Formula  Symmetry  System  Theory  Remark  Result
Sr<sub>2</sub>CaPd<sub>4</sub>Sb<sub>3</sub>  P-4m2, #115  (112) facet, Sb termination above Pd  DFT-r2SCAN  -  Sb surface-atom displacement along the outward normal, referenced to the slab center 0.13 angstrom
K<sub>4</sub>Er<sub>3</sub>ScO<sub>8</sub>  R-3m, #166  point defect Zr<sub>Er</sub>, growth conditions giving the lowest defect formation energy  r2SCAN with HSE06 band edges  further charges may be stable  E<sub>form</sub> (E<sub>F</sub> at midgap) -1.20 eV
SnSiS<sub>3</sub>  P2<sub>1</sub>/c, #14  (110) facet, Sn termination above 3 S  r2SCAN+rVV10  -  Sn surface-atom displacement along the outward normal, referenced to the slab center -1.86 angstrom
SrSnTeO<sub>6</sub>  P312, #149  (0001) facet, half a layer of Sr termination above 3 O  DFT-r2SCAN  -  Sr surface-atom displacement along the outward normal, referenced to the slab center -0.48 angstrom
MgSO4  Cmcm  C on O's site, site 8f at 0 0.25 0.06  DD-RSH-CAM  -  charge-state transition level (-/2-) referenced to the VBM 7.12 eV; charge-state transition level (-/2-) under the CBM 3.58 eV
MgCd<sub>4</sub>S<sub>5</sub>  R3m, #160  point defect S<sub>Cd</sub>, Wyckoff position 3a (0, 0, 0.4)  r2SCAN+rVV10 with HSE06 band edges  -  number of unpaired electrons per defect of charge +2 0.00; number of unpaired electrons per defect of charge +1 1; number of unpaired electrons per defect of charge 0 0.00; number of unpaired electrons per defect of charge -2 0.00
BaSi<sub>2</sub>O<sub>5</sub> (barium disilicate)  C2/c, #15  point defect As<sub>Si</sub>, Wyckoff position 8f (0.07, 0.11, 0.77)  r2SCAN with HSE06 band edges  further charges may be stable  emission FWHM at room temperature for hole capture in charge state -1 0.78 eV
BaNiIn  C2/m  (001) surface, ending in Ba over In  DFT-r2SCAN  -  work function Φ 2.26 eV